DFT results

- clean RuAl(110), Cl atom (bonded to Al and 2 Ru of the surface; one of 3 alike) of reacted SiMeCl3 (split into CH3Si (on Al and Ru) and 3 × Cl (on Al and Ru)), adsorption density 1.00 nm⁻²: RPBE ΔSCF on r2SCAN+rVV10 geometries (remark: its lab check passed, but had no case like this; other products may be lower) Cl 2p3/2 BE (vs. E<sub>F</sub>, one-point calibration to experiment) 198.93 eV
- bare InP(110), Cl atom (bonded to In of the surface) of reacted HCl (split into Cl (on In) and H (on P)), coverage 0.68 per nm²: HSE06 ΔSCF on r2SCAN+rVV10 geometries (remark: its lab check passed, but had no case like this; other products may be lower) Cl 2p3/2 core ionization energy (relative to the vacuum level of the surface with no adsorbate, calibrated using one experimental peak) 202.32 eV
- OH-terminated AlN(0001) with H<sub>2</sub>O replacing OH on one in four of the top Al atoms, Cl atom (in Cl3Hf; bonded to Hf; accepting an H bond from O; one of 3 alike) of reacted HfCl4 (split into Cl3Hf (on O) and Cl (with no bond to the surface)), adsorption density 1.00 nm⁻²: r2SCAN ΔSCF on r2SCAN+rVV10 geometries (remark: its lab check passed, but had no case like this; the slab has an unscreened polarization field; the surface is metastable, as it has a lower form; the slab's own field lowers the top's lines by roughly 0.55 eV against the substrate's; other products may be lower) Cl 2p3/2 core ionization energy (relative to the vacuum level of the surface with no adsorbate, calibrated using one experimental peak) 203.17 eV
- pristine (-111) facet of m-HfO<sub>2</sub>, Cl atom (bonded to Si; Cl-Si 2.12 Å) of intact adsorbed SiCl4, adsorption density 0.76 nm⁻²: HSE06 ΔSCF on r2SCAN+rVV10 geometries (remark: its lab check passed, but had no case like this; at best metastable, as a reacted form is lower) Cl 2p3/2 core ionization energy (relative to the vacuum level of the surface with no adsorbate, calibrated using one experimental peak) 203.78 eV